Simulation summary

According to r2SCAN meta-GGA, strontium scandium tin oxide (Sr₂Sc₂Sn₂O) [I4/mmm] (remark: without scattering by electrons; metallic, and in good metals electrons carry most of the heat; the lattice part leaves out scattering by electrons, so may be too high) has a lattice thermal conductivity along a at 300 K by the Boltzmann equation in r2SCAN of 6.04 W/(m K), a lattice thermal conductivity along b at 300 K by the Boltzmann equation in r2SCAN of 6.04 W/(m K), a lattice thermal conductivity along c at 300 K by the Boltzmann equation in r2SCAN of 1.87 W/(m K), a mean lattice thermal conductivity with one isotope of each element at 300 K by the Boltzmann equation in r2SCAN of 4.73 W/(m K) and a lattice thermal conductivity in its best direction at 300 K by the Boltzmann equation in r2SCAN of 6.04 W/(m K). According to r2SCAN meta-GGA, KAsO₃ [P1̄] has a lattice thermal conductivity along a at 300 K by the Boltzmann equation in r2SCAN of 0.54 W/(m K), a lattice thermal conductivity along b at 300 K by the Boltzmann equation in r2SCAN of 0.56 W/(m K), a lattice thermal conductivity along c at 300 K by the Boltzmann equation in r2SCAN of 0.53 W/(m K), a free path beyond which half of the heat is carried at 300 K by the Boltzmann equation in r2SCAN of 5.3 nm, a mean lattice thermal conductivity with one isotope of each element at 300 K by the Boltzmann equation in r2SCAN of 0.56 W/(m K) and a share of the heat-carrying phonons' scattering that is by four-phonon collisions at 300 K by the Boltzmann equation in r2SCAN of 25.6 %. According to r2SCAN+rVV10, Sb₂OSe₂ [C2/m] has a lattice thermal conductivity along a at 300 K by the Boltzmann equation in r2SCAN of 0.82 W/(m K), a lattice thermal conductivity along b at 300 K by the Boltzmann equation in r2SCAN of 4.48 W/(m K), a lattice thermal conductivity along c at 300 K by the Boltzmann equation in r2SCAN of 1.11 W/(m K), a free path beyond which half of the heat is carried at 300 K by the Boltzmann equation in r2SCAN of 12.8 nm, a mean lattice thermal conductivity with one isotope of each element at 300 K by the Boltzmann equation in r2SCAN of 2.13 W/(m K) and a share of the heat-carrying phonons' scattering that is by four-phonon collisions at 300 K by the Boltzmann equation in r2SCAN of 12.0 %. According to r2SCAN meta-GGA, melilite-type Ba₂ZnGe₂O₇ has a lattice thermal conductivity along a at 300 K by the Boltzmann equation in r2SCAN of 2.46 W/(m K), a lattice thermal conductivity along b at 300 K by the Boltzmann equation in r2SCAN of 2.46 W/(m K), a lattice thermal conductivity along c at 300 K by the Boltzmann equation in r2SCAN of 1.99 W/(m K), a free path beyond which half of the heat is carried at 300 K by the Boltzmann equation in r2SCAN of 42.2 nm, a mean lattice thermal conductivity with one isotope of each element at 300 K by the Boltzmann equation in r2SCAN of 2.33 W/(m K) and a share of the heat-carrying phonons' scattering that is by four-phonon collisions at 300 K by the Boltzmann equation in r2SCAN of 10.4 %.